First-principles data

(101) face of alpha-cristobalite SiO$_{2}$ carrying 4.9 hydroxyls per square nanometre as single silanols, C atom (in C7H11HfN; bonded to 3 H and N; one of 2 alike) of the adsorbed product of the step O-Hf(C5H5)(NMe2)2* + H → O-Hf(C5H5)(NMe2)* + HNMe2 (earlier: HfCp(NMe2)3 binds at O-H and loses NMe2 as HNMe2), at a coverage of 0.61/nm²
functional: PBEsol ΔSCF on r2SCAN+rVV10 geometries
remark: its lab check passed, but had no case like this; the product may have lower forms
C 1s binding energy (referenced to the vacuum level of the adsorbate-free surface, calibrated to one measured line): 290.42 eV